First-principles data

Task: estimate the rev-vdW-DF2 result for NbMoSSe3 (P3m1) (+1% biaxial strain in the (0001) plane).
Answer: atomic volume 20.8 Å3/atom

Q: What does DFT-PBE give for CdP2Ru (#160)?
A: The formation enthalpy is 0.06 eV/atom.

Q: What does DFT-PBEsol give for beta-cristobalite O2Si (#227) (-1.2% uniaxial strain along [111])?
A: The a is 7.422 Å, the mass per unit volume is 1.952 g/cm³, the mean nearest-neighbor separation is 1.605 Å, the shortest center-to-vertex distance in the Si coordination polyhedron is 1.602 Å, the distance from silicon to the furthest atom in its first coordination sphere is 1.609 Å and the average strain perpendicular to the loading direction is 0.332 %.
In the lab, unstrained O2Si (high cristobalite, Fd-3m) shows a = 7.13 Å (high-temperature cubic phase). In the lab, unstrained O2Si (β-cristobalite (high), Fd-3m) shows a density of 2.2 g/cm³ (high-temperature phase).

Q: What does RPBE give for ordered In0.5Al0.5N (#8) (-1.5% uniaxial strain along [100])?
A: The electron effective mass is 0.15 m₀.

Q: What does DFT-PBEsol give for Cd6S5Se (#8) (+3% biaxial strain in the (001) plane)?
A: The a is 15.80 Å, the b lattice parameter is 4.284 Å, the c lattice constant is 9.536 Å, the mass per unit volume is 4.889 g/cm³, the mean nearest-neighbor separation is 2.549 Å and the shortest center-to-vertex distance in the Se coordination polyhedron is 2.629 Å.

Task: estimate the DFT-PBEsol result for CuGaSeTe (Cm).
Answer: formation enthalpy -0.16 eV/atom

Task: estimate the r2SCAN+rVV10 result for Ba2Cl2N2Si (#12) (remark: doubtful).
Answer: reciprocal of the direction-averaged inverse hole effective mass 2.258 m₀

Q: What does DFT-PBEsol give for Li3Pt (#225) (remark: doubtful)?
A: The atomic volume is 13.5 Å3/atom.